Calculated properties

La₃Cu₄P₄O₂ in I4/mmm; DFT (r2SCAN); 400–700 nm absorption cross section per volume of a sphere in water in the small-particle limit 9.2 μm²/μm³; 700–1350 nm absorption cross section per volume of a sphere in water in the small-particle limit 6.0 μm²/μm³